First-principles data

ordered In₀.₅Ga₁.₅O₃ [Cm, #8], -2% uniaxial deformation along [100] / DFT-PBE / mean electron mass: 0.20 m_e